Simulation summary

Task: estimate the transition-state theory on r2SCAN+rVV10 (no better than guessing on published processes) result for the initial uptake of Mo(CO)6 after the inhibitor 1,3-dimethylimidazol-2-ylidene (100 Pa; a full layer wherever it stays) on bare Mo(110) versus amorphous Si3N4 with 4.3 NH2 and 4.3 NH per nm² (precursor at 10 Pa) (remark: this method missed its lab check on sticking probabilities; first steps on ideal surfaces, not a film's selectivity; one patch of a glass that a learned potential made; the slab has a lower form; this approach missed its lab check on selectivity; uptake on Mo(110) may be too high).
Answer: log10 of the uptake rate on Mo(110) over that on Si3N4 (150 °C) -6.9, log10 of the uptake rate on Mo(110) over that on Si3N4 (250 °C) -6.2 and log10 of the uptake rate on Mo(110) over that on Si3N4 (350 °C) -5.8